Simulation summary

compound	symmetry	theory	remark	result
UAl<sub>3</sub>	Pm-3m	r²SCAN	-	electronic density of states near the Fermi level (within about 0.4 eV) 0.592 states/eV per atom; isotropic shear modulus μ (Hill approximation) 73.54 GPa; aggregate Young's modulus Y (VRH) 173.6 GPa; maximum site-projected spin moment 2.300 μB; ν<sub>H</sub> 0.180; longitudinal wave speed c<sub>L</sub> in a polycrystal 5.283 km s⁻¹
Li<sub>3</sub>TaSe<sub>4</sub>	I-42m	AM05	doubtful: it includes the strain energy of another functional's geometry	formation energy -0.94 eV atom⁻¹